Crystal & Space group & Case & Theory & Remark & Result & experiment \\
\hline
ZnSeF & C2 & (100) face, 13.6 Å thick & HSE06 & - & ionization potential 6.27 eV & - \\
CdHg2Zn2Se5 & Imm2 & (100) face, 4.2 Å thick & vdW-DF2 & - & electron affinity 3.80 eV & - \\
Lu2O3 & R-3c & N substituting for O, 1 in 18 & r²SCAN+D4 & - & calculated widest gap near the Fermi level 2.798 eV; calculated gap between filled and empty levels 1.082 eV & undoped Lu2O3 (cubic, Ia-3): band gap 5.8 eV \\
Pd6Sb2P & P-62m & (10-10) face, 6.0 Å thick & HSE06 & - & density of states within about 0.2 eV of the Fermi level 0.220 states/eV per atom & - \\
ordered CdSe0.5S0.5 & P3m1 & - & PBEsol & - & volume 26.5 Å³ per atom & - \\
NiAuSn4 & P2_1/c & (001) face, 13.2 Å thick & HSE06 & - & work function 4.44 eV & - \\
MoNi2 & P6/mmm & - & PET-OMat-S (machine-learned potential) & without LO-TO splitting & top optical phonon 305 cm⁻¹ & - \\
Ca2SnO4 & Pbam & (100) face, 5.7 Å thick & HSE12s & - & calculated smallest direct gap 2.983 eV & bulk Ca2SnO4 (Pbam): band gap 5.05 eV \\
Y6BiO12 & R-3 & - & r²SCAN+SOC & - & density of states within about 0.4 eV of the Fermi level 0.591 states/eV per atom & - \\
Ti4Pt3NiGe4 & R3m & Pd substituting for Ni, 1 in 4 & PBEsol & - & substitution energy 0.04 eV & - \\
RuAgF6 & R-3 & neutral Ru vacancy, 32-atom cell, from the pure elements & r2SCAN & - & defect formation energy 10.12 eV & - \\
ordered ZnS0.75Te0.25 & Amm2 & substitutional As impurity at the Te site (As_Te), substituted fraction x = 1/4 & HSE06 & doubtful: a missing or small moment may come from starting with too little spin, or none & calculated gap between filled and empty levels 0.000 eV & - \\
LaNiBi & P6_3/mmc & substitutional Cd impurity at the Bi site (Cd_Bi), substituted fraction x = 1/12 & HSEsol & - & density of states within about 0.4 eV of the Fermi level 0.346 states/eV per atom & - \\
ordered Mg0.75Zn0.25Cu2 & Cm & neutral antisite Zn on the Cu sublattice (Zn_Cu) (site 2 of 6), cell size N_atoms = 36 & r2SCAN & - & density of states within about 0.4 eV of the Fermi level 0.360 states/eV per atom & - \\
Pb3SeTe2 & C2/c & (010) surface, 20.2 Å film & PBEsol & - & surface energy 0.38 J/m² & - \\
LiBa2CuP2 & P-6m2 & substitutional Cd impurity at the Li site (Cd_Li), substituted fraction x = 1/4 & SevenNet-l3i5+D3(BJ) (machine-learned potential) & - & substitution energy 0.56 eV & - \\
La3Cu2BiO8 & P4mm & substitutional Cr impurity at the Cu site (Cr_Cu) (site 1 of 2), substituted fraction x = 1/4 & r2SCAN & - & spin polarisation near the Fermi level 11.11 %; net spin moment of the cell 4.271 μB; largest spin moment on one atom 2.647 μB & - \\
YHf2Rh3 & P4/mmm & neutral vacancy on the Rh sublattice (V_Rh) (13-fold site), cell size N_atoms = 24 & optB88-vdW & - & density of states within about 0.4 eV of the Fermi level 0.741 states/eV per atom & - \\
MnFeSi4 & P4/mmm & substitutional Pb impurity at the Si site (Pb_Si) (next to 4 Mn and 1 Si), substituted fraction x = 1/36 & MS0 & - & density of states within about 0.4 eV of the Fermi level 0.218 states/eV per atom; spin polarisation near the Fermi level 18.91 %; largest spin moment on one atom 1.088 μB & - \\
MnIn2S2Se2 & C2 & - & r2SCAN & - & largest spin moment on one atom 4.363 μB & - \\
Fe5Al4Si & P4/mmm & neutral antisite Si on the Al sublattice (Si_Al) (8-fold site), cell size N_atoms = 40 & PBEsol & - & mean outward shift of the defect site's first shell of neighbours -0.069 Å; largest shift of a host atom 0.072 Å & - \\
InGa2BAs4 & Cm & - & mBEEF & doubtful: the gap is so narrow that the bands may be inverted & mean electron mass 0.05 electron masses & - \\
ordered Ba0.75Sr0.25Mg & P4/mmm & neutral vacancy on the Ba sublattice (V_Ba) (14-fold site), cell size N_atoms = 32 & WC & - & density of states within about 0.4 eV of the Fermi level 0.931 states/eV per atom & - \\
low cristobalite (SiO2) & - & substitutional Pd impurity at the Si site (Pd_Si), substituted fraction x = 1/8 & rVV10 & doubtful: it includes the strain energy of another functional's geometry & substitution energy 9.99 eV & - \\